With r2SCANh, we obtain for AgAuBr2Cl2 in P-1, triclinic (remark: doubtful: it includes the strain energy of another functional's geometry) a ΔH_mix relative to AgAuCl4 (C2/c) and AgAuBr4 (C2/c) of 2.737 meV/atom.